Formula & Symmetry & Case & Theory & Remark & Calculated least direct gap [eV] & lab value \\
\hline
orthorhombic Cs2Ge3Se8Zn & P212121, #19 & using the r2SCAN-rVV10 relaxed structure & PBE0 & - & 3.01 & band gap = 2.31 eV (orthorhombic) \\
BaHgS2 & Pmc21 & on the r2SCAN+rVV10 structure & r2SCANh & - & 2.03 & - \\
antifluorite K2S & - & using the r2SCAN-rVV10 relaxed structure & QSGW & - & 5.60 & - \\
orthorhombic Na2S6Sn2Zn & Fdd2, #43 & - & LAK & - & 2.39 & band gap = 2.71 eV (orthorhombic) \\
stannite CoCu2S4Sn & - & - & vdW-DF2 & - & 0.10 & - \\
orthorhombic perovskite O3SrZr & Pnma, #62 & at the r2SCAN geometry & HISS & - & 6.20 & - \\
rock salt BrNa & - & using the r2SCAN-rVV10 relaxed structure & QSGW with the vertex & - & 7.40 & band gap = 7.5 eV (rock-salt, approximate) \\
monoclinic B5CdK3O10 & P21/c, #14 & - & RPBE & it relaxed far from the starting structure & 3.70 & - \\